Computed values

According to LAK on r2SCAN geometries, a Ga atom (bonded to 4 O; 3.55 Å from the defect) at an O vacancy holding one H (charge +1; as H on metal; the missing O was bonded to 2 In, 1 Ga and 1 Zn; nearest metals Ga at 1.7 Å, In at 2.4 Å, Zn at 2.6 Å, In at 2.8 Å and Zn at 3.2 Å) in amorphous InGaZnO4 (remark: such values missed their lab check; a learned potential made the glass) has a C_Q(⁷¹Ga) of 12.6 MHz.